{"formula": "BaMg5Pt2", "sg": "No. 71", "case": "(100) surface, 10.8 Å film", "xc": "HISS", "work function Φ [eV]": 3.26}
{"formula": "TiAuAl", "sg": "No. 107", "case": "(100) surface, 8.8 Å film", "xc": "AM05", "work function Φ [eV]": 3.58}
{"formula": "La2Rh2Au", "sg": "No. 127", "case": "(100) surface, 11.1 Å film", "xc": "r2SCAN+D3(BJ)", "work function Φ [eV]": 2.86}
{"formula": "LaRh2P2", "sg": "P4/nmm", "case": "(100) surface, 6.2 Å film", "xc": "HISS", "work function Φ [eV]": 3.79}
{"formula": "Sc3SbSe2", "sg": "No. 15", "case": "(010) surface, 5.9 Å film", "xc": "r2SCAN meta-GGA", "work function Φ [eV]": 3.77}
{"formula": "Pd3In", "sg": "P63/mmc", "case": "(0001) surface, 11.3 Å film", "xc": "HISS", "work function Φ [eV]": 4.78}
{"formula": "Mg2Ni3As", "sg": "P63/mmc", "case": "(10-10) surface, 4.3 Å film", "xc": "HSEsol", "work function Φ [eV]": 3.91}
{"formula": "NbGeAs", "sg": "No. 129", "case": "(100) surface, 10.7 Å film", "xc": "HSE06 hybrid DFT", "work function Φ [eV]": 4.43}
{"formula": "Sc6Rh5Ge", "sg": "No. 71", "case": "(001) surface, 6.8 Å film", "xc": "HSE03", "work function Φ [eV]": 3.91}
{"formula": "Zr2Ni2In", "sg": "No. 65", "case": "(110) surface, 11.3 Å film", "xc": "DFT-LDA", "work function Φ [eV]": 3.91}
{"formula": "Hf3RuZn2", "case": "(110) slab, about 9 Å thick", "xc": "HSE06 hybrid DFT", "work function Φ [eV]": 4.41}
{"formula": "V3Zn2N", "sg": "No. 213", "case": "(001) surface, 6.5 Å film", "xc": "r2SCAN+rVV10", "work function Φ [eV]": 4.14}
{"formula": "V2MoTe6", "sg": "No. 12", "case": "two-dimensional crystal, 2 layers", "xc": "r2SCAN+rVV10", "work function Φ [eV]": 4.80}
{"formula": "Hf2S3Se", "case": "neutral vacancy on the Se sublattice (site 2 of 2) in a sheet, 36-atom cell", "xc": "DFT (PBEsol)", "remark": "doubtful", "work function Φ [eV]": 4.92}
{"formula": "YZnNiGe2", "sg": "No. 119", "case": "(100) surface, 4.0 Å film", "xc": "r2SCAN meta-GGA", "remark": "doubtful", "work function Φ [eV]": 4.07}
{"formula": "BaNiSi", "sg": "No. 64", "case": "(001) surface, 15.0 Å film", "xc": "GAM", "work function Φ [eV]": 3.71}
{"formula": "Sc6Ag5Sn", "sg": "Immm", "case": "(001) surface, 14.4 Å film", "xc": "r2SCAN meta-GGA", "work function Φ [eV]": 3.72}
{"formula": "Ti3Ru4Al", "sg": "I4/mmm", "case": "(100) surface, 10.7 Å film", "xc": "r2SCAN+D3(BJ)-ATM", "work function Φ [eV]": 4.56}
{"formula": "CaPuO4", "sg": "No. 166", "case": "(11-20) surface, 5.8 Å film", "xc": "r2SCAN meta-GGA", "remark": "doubtful", "work function Φ [eV]": 4.73}
{"formula": "Au2AgZn", "sg": "No. 166", "case": "(11-20) surface, 13.1 Å film", "xc": "HISS", "work function Φ [eV]": 4.41}
{"formula": "Ti5WGe2Si2", "sg": "No. 65", "case": "(010) surface, 4.4 Å film", "xc": "DFT (PBEsol)", "work function Φ [eV]": 3.87}
{"formula": "SrMgPd2", "sg": "No. 166", "case": "(11-20) surface, 13.5 Å film", "xc": "DFT-LDA", "work function Φ [eV]": 3.28}
{"formula": "Hf4ZrSTe9", "sg": "Cm", "case": "sheet, 1 layer", "xc": "vdW-DF3-opt2", "work function Φ [eV]": 5.01}
{"formula": "Cs2Pt2NiSe4", "sg": "No. 69", "case": "(110) surface, 8.5 Å film", "xc": "DFT (PBEsol)", "work function Φ [eV]": 4.10}